DFT results

Hg2Zn3SeTe4 (R3m), (11-20) surface, 8.7 Å film by GGA-PBEsol => electron affinity (EA) 4.09 eV
fergusonite LuNbO₄(110), t_film = 14.0 Å by sX-LDA => electron affinity (EA) 1.77 eV
WMoSe₂Te₂ (Cm), 2D sheet, number of layers: 1 by MS2 => electron affinity (EA) 3.83 eV
ZrW₂O₈ (P-3m1), 2D sheet, number of layers: 1 by r2SCAN+D3(BJ) => electron affinity (EA) 5.20 eV
Cd₂Zn₃S₂Se₃(100) (Imm2), t_film = 8.0 Å by HSE => electron affinity (EA) 3.73 eV
Zr₂TiS₆ (C2/m), 2D sheet, number of layers: 1 by vdW-DF-cx => electron affinity (EA) 5.67 eV
PbSnSTe(010) (P2₁/m), t_film = 6.5 Å by TASK => electron affinity (EA) 3.35 eV
CdZn3S3Se (Cm), (010) surface, 7.8 Å film by HSE => electron affinity (EA) 3.42 eV
AuSn4Sb3 (Pmn21), (010) surface, 8.0 Å film by r2SCAN+SOC => electron affinity (EA) 4.29 eV
Sb₂OS₂(100) (Cmc2₁), t_film = 7.7 Å by GGA-PBEsol (remark: doubtful: the cells may differ in a second way, such as a distortion that only some of them made, so their differences needn't come from the stated change) => electron affinity (EA) 3.90 eV
InAl₄PAs₄(010) (Cm), t_film = 6.1 Å by DFT-LDA => electron affinity (EA) 5.00 eV
Bi₃AsTe₃(010) (P2₁/m), t_film = 8.6 Å by GGA-PBEsol => electron affinity (EA) 4.60 eV
LiCaGaF₆(11-20) (P312), t_film = 5.1 Å by HSE => electron affinity (EA) 2.31 eV
TlTaSe₃(001) (Pnma), t_film = 7.4 Å by HISS => electron affinity (EA) 4.56 eV
KAuCl₂(100) (C2/m), t_film = 4.1 Å by DFT-LDA => electron affinity (EA) 2.56 eV
CaAg2GeF8 (Cmmm), (010) surface, 11.4 Å film by PBEsol+D3 => electron affinity (EA) 4.50 eV
CaAg₂GeS₄(100) (I222), t_film = 10.2 Å by r²SCAN => electron affinity (EA) 4.40 eV
Ge₉C(100) (Imm2), t_film = 3.8 Å by r²SCAN => electron affinity (EA) 4.28 eV
SrGeF, thin (11-20)-oriented layer, approximately 8 Å thick, indexed in the ordered unit cell, with Pb on the outermost Ge sites by rMS-RPBEl => electron affinity (EA) 2.90 eV
Rb₂CuVS₄(010) (Fddd), t_film = 6.6 Å by GGA-PBEsol => electron affinity (EA) 3.03 eV
ZnAs₂(001) (P4₃2₁2), t_film = 9.7 Å by DFT-LDA => electron affinity (EA) 3.92 eV
WMoVSe₆ (Cm), 2D sheet, number of layers: 1 by r²SCAN => electron affinity (EA) 5.18 eV
CsHgInCl₆(11-20) (P312), t_film = 6.8 Å by GGA-PBEsol => electron affinity (EA) 4.15 eV
Cs2KInCl6 (Fm-3m), (110) surface, 7.7 Å film by HSE => electron affinity (EA) 2.46 eV